{"compound": "HfO2 with the antipolar Pbca structure", "system": "clamped to the polar phase's (011) plane at -3% biaxial strain, in its own lowest orientation", "method": "r2SCAN+rVV10", "effective coordination number of Hf": 6.8, "average length of bonds to Hf [angstrom]": 2.112, "effective coordination number of O": 3.4, "average length of bonds to O [angstrom]": 2.111}
{"compound": "noncentrosymmetric orthorhombic Pca2₁ polymorph of Hf0.5Zr0.5O2", "system": "(001) film at -2% biaxial strain, one quasi-random Hf16Zr16O64 cell", "method": "r2SCAN+rVV10", "effective coordination number of Hf": 6.8, "average length of bonds to Hf [angstrom]": 2.117, "effective coordination number of Zr": 6.8, "average length of bonds to Zr [angstrom]": 2.129, "effective coordination number of O": 3.4, "average length of bonds to O [angstrom]": 2.121}